non-crystalline InGaZnO₄ formed by cooling at 270 kelvin per picosecond, O atom (neighbours Ga at 1.88 Å (which has 4 O), Ga at 1.97 Å (5 O), In at 2.24 Å (5 O), In at 2.55 Å (6 O)), defect-free, quenched sample 3, 1 eV broadening, energy scale calibrated to ZnO's measured peak; LAK with a full core hole on r²SCAN geometries (remark: such values missed their lab check; a learned potential made the glass); O K-edge absorption onset at a cross section of 0.25 Mb 532.34 eV; E_centroid (O K-edge XAS, 528–548 eV) 538.41 eV; energy of the 1st of 2 peaks in the oxygen K-edge X-ray absorption spectrum 535.0 eV; O K-edge photoabsorption peak location (no. 2 of 2) 544.1 eV
gaseous Ru(C6H6)2, name: bis(benzene)ruthenium; ωB97X-D3(BJ); shortest centre–ligand Ru–C bond distance 2.111 Å; largest Ru–C separation between centre and ligand 2.999 Å; C6H6-Ru-C6H6 angle 165 degrees
a-SiO₂ slab with 4.1 surface OH per nm², reaction O-[C3H9Si]* + Ru(EtCp)2 → O-Ru(EtCp)* + [C3H9Si]EtCp (Ru(EtCp)2 = bis(ethylcyclopentadienyl)ruthenium) at a full inhibitor layer of (diethylamino)trimethylsilane (bound by SiMe3(NEt2) + H* → SiC3H9* + C4H11N; 2.8 per nm²), 1.45 nm² cell, gas at 10 Pa; transition-state theory on optB88-vdW//r²SCAN+rVV10 (remark: not checked against measurements; a structure isn't fully relaxed; from a constrained structure, not a true saddle; one patch of a glass that a learned potential made; the final products' energy is unknown; the slab has a lower form; with estimated vibrations); log10 of the net rate per site in s⁻¹ at 150 °C, ignoring competing reactions -29.0; log10 of the net rate per site in s⁻¹ at 250 °C, ignoring competing reactions -24.1; log10 of the net rate per site in s⁻¹ at 350 °C, ignoring competing reactions -20.7
cyclo-C(CH₂CH₃)CH(O)CHCHCHCH adsorbed on Ru(10-15); rev-vdW-DF2; q_Bader(ads) -0.86 e; ΔWF on adsorption, 1.35 nm² per adsorbate -0.73 eV; wavenumber of the stiffest harmonic adsorbate mode 3091 cm-1
bare Mo(110), reaction MoCl5 → MoCl4* + Cl* at a full inhibitor layer of HCOOH (bound by HCOOH → CHO2* + ½ H2; 7.2 per nm²), less one molecule per cell,, 1.54 nm² cell, gas at 10 Pa; transition-state theory on r²SCAN+rVV10 (remark: not checked against measurements; a product has no bond to the surface, and might desorb; from a constrained structure, not a true saddle; the inhibitors move aside, over an unknown barrier; the product can fall back, so it assumes a further step that takes 1 s; with estimated vibrations); log10 of the net rate per site in s⁻¹ at 250 °C, ignoring competing reactions -7.1; log10 of the net rate per site in s⁻¹ at 400 °C, ignoring competing reactions -5.5; log10 of the net rate per site in s⁻¹ at 550 °C, ignoring competing reactions -4.5
the reactant complex of the gas-phase ligand exchange SiHCl3 + Al(N(CH3)2)3 → SiHCl2N(CH3)2 + Al(N(CH3)2)2Cl, singlet; ωB97M-V//ωB97X-D3(BJ) (remark: not checked against measurements); ΔH(298 K) relative to separated reactants -33.8 kJ mol⁻¹
hydroxylated monoclinic ZrO₂(-111) with 4.5 bridging OH nm⁻², MoO2Cl2 adsorbed on a full inhibitor layer of (dimethylamino)trimethylsilane (bound by SiMe3(NMe2) + H* → SiC3H9* + C2H7N; 3.0 per nm²), less one molecule per cell,, 1.33 nm² cell; ωB97M-V//r²SCAN+rVV10 (remark: not checked against measurements; includes a rearrangement of the surface); molecular E_ads, negative for exothermic adsorption -1.94 eV
dimerized Si(100)-(2×1) with each dimer atom's dangling bond saturated by one H, ordered monolayer of the alkene C4H8 (Si-H* + R-CH=CH2 → Si-CH2CH2R*, R = ethyl), 3.38 molecules per nm², 2 per cell; optB88-vdW on rev-vdW-DF2 geometries (remark: this kind of calculation missed its lab check; such changes were mostly too negative); work function change upon coating (vacuum level shift, no band bending) -0.68 eV